Simulation summary

With isotropic Eliashberg theory in r2SCAN, we obtain for SrAlSi (P-6m2) a superconducting temperature by isotropic Eliashberg theory of 4.8 K. Experiment gives SrAlSi (phase not stated) a superconducting temperature of 5.1 K.